Simulation summary

binary-encounter-Bethe (BEB) theory on G0W0 levels//ωB97X-D3(BJ) predicts that gaseous ZrCpCl2 (name: dichloro(cyclopentadienyl)zirconium) (remark: not checked against measurements) has a maximum total electron-impact ionization cross section of 23.4 Å² and an electron energy at the ionization cross section maximum of 69 eV.
binary-encounter-Bethe (BEB) theory on Hartree-Fock orbitals with an ωB97M-V threshold gives gaseous AlCl2(dmae) (name: dichloro(2-dimethylaminoethoxo)aluminium) (remark: this method missed its lab check) a maximum total electron-impact ionization cross section of 21.4 Å².